DFT results

| Compound | Space group | Theory | Atomic volume [Å³/atom] |
|---|---|---|---|
| cubic GeSb | Fm-3m | PET-OMAD-S (machine-learned potential) | 23.5 |